Simulation summary

## diamond (C), Ag_{C} center, μ_tot(q = 0) = 3 μB, μ_tot(q = -1) = 2 μB
r2SCAN meta-GGA results
remark: the spin is unsure; this method missed its lab check
transition level above valence band (0/-1): 2.90 eV
transition level below conduction band (0/-1): 1.46 eV

## cubic AsGa, Au_{Ga} center, μ_tot(q = -1) = 1 μB, μ_tot(q = -2) = 0 μB
DD-r2SCAN results
transition level above valence band (-1/-2): 0.77 eV
transition level below conduction band (-1/-2): 0.58 eV

## sapphire (Al₂O₃), Si_{Al} center, μ_tot(q = -2) = 1 μB, μ_tot(q = -3) = 0 μB
r2SCAN meta-GGA results
remark: one charge would lose its carrier to a band; this method missed its lab check
transition level above valence band (-2/-3): 7.23 eV
transition level below conduction band (-2/-3): -0.08 eV

## monoclinic As₂Te₃, Ti_{As} center, Wyckoff position 4i, 6-fold coordinated by Te, average bond length 2.87 Å
r2SCAN+rVV10 with HSE06 band edges results
remark: spin-orbit coupling matters here, and is left out; less sure for a partly filled d or f shell; this method missed its lab check
transition level above valence band (+1/0): 0.60 eV
transition level below conduction band (+1/0): 0.16 eV

## a-SiOₓ, x = 1.5, with a single Ge interstitial, energetically preferred site of each cell, arithmetic mean over cells
r2SCAN meta-GGA results
remark: not checked against measurements; the glass is a bond-switching model; charge or spin leaves the guest in some cells; inside a band
transition level above valence band (+2/+1): -0.42 eV

## cubic Y2O3 (Ia-3), N on O's site next to Si on Y's site, in its lowest form at each charge
r2SCAN meta-GGA results
remark: its two charges lie on unlike sites or axes; not checked against measurements
transition level above valence band (0/-2): 4.15 eV
pressure coefficient of the transition level's height above the valence band (0/-2): 48 meV/GPa
pressure coefficient of the transition level's depth below the conduction band (0/-2): -20 meV/GPa

## 4H-CSi (P6₃mc), V_{C}–Hᵢ pair, at a hexagonal (h) C lattice site, total spin moment 0 μB in the +3 charge state and 1 μB in the +2 charge state, a metastable rather than ground state in the +3 charge state
HSE06 hybrid DFT results
remark: one charge is never the lowest (negative U)
transition level above valence band (+3/+2): 0.86 eV
transition level below conduction band (+3/+2): 2.28 eV

## an extra Ag atom in hydrogenated amorphous silicon carbide (SiC:H) with 42% H, mean over cells' lowest sites
DD-PBE0 on r2SCAN geometries results
remark: not checked against measurements; the glass is a bond-switching model
transition level above valence band (+1/0): 2.02 eV
transition level above valence band (0/-1): 2.18 eV

## Dy₂O₃ (Ia3̄), C_{O} center
r2SCAN with HSE06 band edges results
remark: an unsure finite-size correction; the host's gap may be too narrow; 4f levels left out
transition level above valence band (+6/+4): 1.22 eV
transition level below conduction band (+6/+4): 4.23 eV

## Si2CN4 (Aea2), Ti on C's site
HSE06 hybrid DFT results
remark: less sure for a partly filled d or f shell; a charge may not be stable; the carriers may be the host's own; the host's gap may be too narrow; this method missed its lab check
transition level above valence band (+2/+1): 0.10 eV
transition level below conduction band (+2/+1): 5.68 eV
transition level above valence band (-3/-4): 5.70 eV
transition level below conduction band (-3/-4): 0.08 eV

## ordered In₀.₂₅Al₀.₇₅As (P4̄3m), Nᵢ center, atomically ordered alloy
G0W0 from r2SCAN + r2SCAN relaxation energies results
remark: a lower state may be missing; not converged with the cell's size; not checked against measurements
transition level above valence band (+1/0): 0.35 eV
transition level above valence band (0/-1): 1.04 eV

## wurtzite GaN (P6₃mc), B_{Ga}–Li_{Ga} pair, μ_tot(q = 0) = 0 μB, μ_tot(q = -1) = 1 μB
HSE06 hybrid DFT results
remark: the same atoms are lower as another defect
transition level above valence band (0/-1): 0.71 eV
transition level below conduction band (0/-1): 2.50 eV

## CaF₂ (Fm3̄m), O_{F} center, μ_tot(q = 0) = 1 μB, μ_tot(q = -1) = 0 μB
HISS results
remark: this method missed its lab check
transition level above valence band (0/-1): 5.19 eV
transition level below conduction band (0/-1): 5.41 eV

## ordered Hf₀.₅Zr₀.₅O₂ (P2₁), Rh_{Zr} center, atomically ordered alloy
r2SCAN with HSE06 band edges results
remark: less sure for a partly filled d or f shell; the host's gap may be too narrow
transition level above valence band (-1/-2): 3.60 eV
transition level below conduction band (-1/-2): 2.11 eV
transition level above valence band (-2/-3): 4.01 eV
transition level below conduction band (-2/-3): 1.70 eV

## rutile O₂Sn (P4₂/mnm), Au_{Sn} center, μ_tot(q = 0) = 1 μB, μ_tot(q = -1) = 2 μB
HSE06 hybrid DFT results
remark: the spin is unsure
transition level above valence band (0/-1): 2.53 eV
transition level below conduction band (0/-1): 0.33 eV

## wurtzite AlN, Be_{Al}–Ti_{Al} pair, lowest-energy configuration for each charge state
DD-r2SCAN results
remark: not checked against measurements
transition level above valence band (0/-1): 4.47 eV
pressure coefficient of the transition level's height above the valence band (0/-1): 16 meV/GPa
pressure coefficient of the transition level's depth below the conduction band (0/-1): 28 meV/GPa

## InGaZnO4 (P2/m), Sn on In's site next to W on In's site, with its cations ordered, on the In site with 6 O neighbours at a mean 2.19 Å and the In site with 6 O neighbours at a mean 2.19 Å, net spin 1 μB at charge +3 and 2 μB at charge +2, in a metastable form at charge +2
HISS results
remark: the pair isn't bound at some charges; this method missed its lab check
transition level above valence band (+3/+2): 2.84 eV
transition level below conduction band (+3/+2): 1.21 eV

## zircon-type HfO₄Si, P_{Si}–P_{Si} pair, lowest-energy configuration for each charge state
DD-r2SCAN results
remark: the pair may not be bound; not checked against measurements
transition level above valence band (0/-2): 6.95 eV
pressure coefficient of the transition level's height above the valence band (0/-2): 18 meV/GPa
pressure coefficient of the transition level's depth below the conduction band (0/-2): 6 meV/GPa

## ordered In₀.₅Al₀.₅P (P4̄m2), Mo_{Al} center
HSE06 hybrid DFT results
remark: less sure for a partly filled d or f shell
transition level above valence band (+1/0): 1.13 eV
transition level below conduction band (+1/0): 1.13 eV
transition level above valence band (0/-1): 1.72 eV
transition level below conduction band (0/-1): 0.55 eV

## luzonite-type Ga₀.₇₅Al₀.₂₅As, Ruᵢ center, atomically ordered alloy
r2SCAN with HSE06 band edges results
remark: a lower state may be missing; less sure for a partly filled d or f shell
transition level above valence band (+2/+1): 0.37 eV
transition level below conduction band (+2/+1): 1.30 eV
transition level above valence band (+1/0): 0.68 eV
transition level below conduction band (+1/0): 1.00 eV

## free-standing 2H-MoSe₂ monolayer with Bi at the Mo site
rev-vdW-DF2 results
remark: such values missed their lab check
transition level above valence band (-1/-2): 1.83 eV
transition level below conduction band (-1/-2): -0.34 eV
transition level relative to the vacuum level (-1/-2): -3.70 eV

## wurtzite InN (P6₃mc), Si_{N} center
r2SCAN with HSE06 band edges results
remark: an unsure finite-size correction; this method missed its lab check
transition level above valence band (+4/+2): 0.65 eV
transition level below conduction band (+4/+2): 0.03 eV

## MgZn7Se8 (F-43m), interstitial Si, an ordered alloy
DD-RSH-CAM results
remark: a lower state may be missing; this method missed its lab check
transition level above valence band (+2/0): 1.99 eV
transition level below conduction band (+2/0): 1.21 eV

## alpha-quartz SiO2 (P3221), C on Si's site next to Ge on Si's site, net spin 1 μB at charge +1 and 0 μB at charge 0
DD-r2SCAN results
transition level above valence band (+1/0): 2.62 eV
transition level below conduction band (+1/0): 7.96 eV